DFT results

Formula; Space group; Theory; Calculated band gap [eV]
Cs₂NaInH₆; Fm-3m; r2SCAN; 1.8
Mg₄MnSe₅; Cm; HSE06; 3.4